Simulation summary

1. one Cl atom on free-standing monolayer 1H-MoS<sub>2</sub> with two S vacancies, one in each face and as close as they can be: RPBE-D3(0) on r2SCAN+rVV10 geometries (remark: r2SCAN+rVV10 missed the one such barrier measured; bonds of the sheet break open; partly strain, at r2SCAN+rVV10's lattice constant) energy barrier for passing through the sheet from the landing site 3.28 eV, transition-state energy E<sub>TS</sub> for penetration (isolated-atom reference) 0.01 eV, transition-state energy for passing through the sheet, relative to ½ Cl<sub>2</sub> 1.31 eV, transmission transition-state energy referenced to the adsorbed atom on the undefected layer 0.87 eV
2. reaction SiH3N(CH3)2* → N(CH3)2* + SiH3* on Ru/Si-terminated CsCl-type RuSi(110) precovered with 2.1 tmm per nm², 0.97 nm² cell, tmm: trimethylenemethane: optB88-vdW//rev-vdW-DF2 (remark: the same calculation in rev-vdW-DF2 missed its lab check on clean surfaces' barriers; the layer rearranges into a higher form than its reference, and a lower one may exist; only an estimate, as no saddle converged) apparent activation energy relative to the gas-phase reactant -0.12 eV, E<sub>TS</sub>(covered) − E<sub>TS</sub>(clean), both relative to the gas phase 0.80 eV